First-principles data

GaAs(110) deposited on AlP(110) | r2SCAN+rVV10 | ideal work of adhesion 1.99 J/m^2 | minimum atom–atom separation across the interface 2.36 Å | interfacial dipole step Δ_dip 0.02 eV
NdOCl(001) deposited on MgO(100) | r2SCAN+rVV10 | ideal work of separation (W_sep) 0.33 J/m^2 | closest atomic contact across the interface 2.88 Å | interface dipole (ID) -0.21 eV
RbLaO2(10-14) deposited on AlInAs2(112) [zincblende (110)] | r2SCAN+rVV10 | ideal work of separation (W_sep) 0.65 J/m^2 | closest atomic contact across the interface 1.74 Å | interface dipole (ID) -2.16 eV
Cu(111) deposited on Nd2O2Se(0001) | r2SCAN+rVV10 (remark: this method failed a lab check: work of separation) | ideal work of separation (W_sep) 1.12 J/m^2
Fm-3m Au(100) on P21/c HfO2(11-1) | r2SCAN+rVV10 (remark: this method failed a lab check: work of separation) | ideal work of separation (W_sep) 0.85 J/m^2
Pm-3m TaIr3(110) on Pm-3m LaSn3(110) | r2SCAN+rVV10 | ideal work of separation (W_sep) 3.55 J/m^2 | closest atomic contact across the interface 2.61 Å | work function of the film minus that of the substrate 0.42 eV
InS(010) deposited on Ba3P14(10-1) | r2SCAN+rVV10 | ideal work of separation (W_sep) 0.53 J/m^2 | closest atomic contact across the interface 2.07 Å | interface dipole (ID) 1.31 eV
Pm-3m LaB6(111) on Fm-3m Al(111) | r2SCAN+rVV10 | ideal work of separation (W_sep) 1.37 J/m^2 | closest atomic contact across the interface 2.26 Å | work function of the film minus that of the substrate -0.23 eV